Simulation summary

Task: estimate the r2SCAN+U result for Ca2CrTiO6 (space group P21/c).
Answer: depth of the other spin channel's band edge below the valence band maximum 0.81 eV and CBM offset between the two spin channels 1.16 eV

Task: estimate the r²SCAN result for tetragonal Ag6GaSn (space group P4/mmm).
Answer: imaginary dielectric function ε2 (interband only) at 0.5 eV 70, imaginary dielectric function ε2 (interband only) at 0.75 eV 34, imaginary dielectric function ε2 (interband only) at 1 eV 33, imaginary dielectric function ε2 (interband only) at 1.25 eV 20, imaginary dielectric function ε2 (interband only) at 1.5 eV 13 and imaginary dielectric function ε2 (interband only) at 2 eV 4.3

Task: estimate the r²SCAN result for LaYCo2Si4 (space group Amm2).
Answer: stiffness matrix element C44 74.4 GPa, stiffness matrix element C55 81.0 GPa and stiffness matrix element C66 49.7 GPa

Task: estimate the r2SCAN shifted to the HSE06 gap result for CuBSe2 (space group Pna21).
Answer: zero-frequency electronic refractive index 2.79, optical dielectric constant 7.80, n(589 nm) 3.00, static electronic birefringence 0.075, Δn at 589 nm 0.106 and Abbe number 11

Q: What does r²SCAN give for cubic K2URuO6 (space group Fm-3m)?
A: The imaginary dielectric function ε2 (interband only) at 0.5 eV is 0.05, the imaginary dielectric function ε2 (interband only) at 0.75 eV is 0.30, the imaginary dielectric function ε2 (interband only) at 1 eV is 0.38, the imaginary dielectric function ε2 (interband only) at 1.25 eV is 2.0, the imaginary dielectric function ε2 (interband only) at 1.5 eV is 9.6 and the imaginary dielectric function ε2 (interband only) at 2 eV is 2.0.

Task: estimate the r²SCAN result for monoclinic NaGeTaO5 (space group C2/c).
Answer: shortest Ge–O bond length 1.74 angstrom, shortest Ta–O bond length 1.95 angstrom and shortest Na–O bond length 2.31 angstrom

Task: estimate the r2SCAN+U result for NaPuO2(CO3) (space group P63/mmc).
Answer: maximum spin moment within an atomic sphere 2.42 μB

Q: What does r²SCAN give for tetragonal FeSnOS (space group P4/nmm)?
A: The stiffness matrix element C11 is 183 GPa, the stiffness matrix element C12 is 119 GPa, the stiffness matrix element C13 is 13.7 GPa, the stiffness matrix element C33 is 50.4 GPa, the stiffness matrix element C44 is 19.8 GPa and the stiffness matrix element C66 is 83.2 GPa.

Task: estimate the r²SCAN result for orthorhombic CuCrZrSe4 (space group Imma).
Answer: size of the Cr NMR quadrupolar coupling CQ 4.01 MHz, Cr NQR frequency ν_NQR (highest line) 2.15 MHz, Vzz(Zr) 1.74 ×10²¹ V/m², (Vxx − Vyy)/Vzz at the Zr site 0.83, size of the Zr NMR quadrupolar coupling CQ 7.39 MHz and Zr NQR frequency ν_NQR (highest line) 2.01 MHz

Task: estimate the r²SCAN result for monoclinic Y2Co2SnGeC (space group Cm).
Answer: Vzz(C) -3.05 ×10²¹ V/m² and (Vxx − Vyy)/Vzz at the C site 0.36

Q: What does r²SCAN give for orthorhombic europium thioaluminate (EuAl2S4) (space group Cccm)?
A: The site-resolved magnetic moment (Eu) is 6.90 μB.

Q: What does r²SCAN give for orthorhombic LaYNiPt (space group Amm2)?
A: The La 5d PDOS at EF (states/eV/La atom) is 0.84, the La 4f PDOS at EF (states/eV/La atom) is 0.095, the Y 4d PDOS at EF (states/eV/Y atom) is 0.84, the Ni 3d PDOS at EF (states/eV/Ni atom) is 0.29 and the Pt 5d PDOS at EF (states/eV/Pt atom) is 0.13.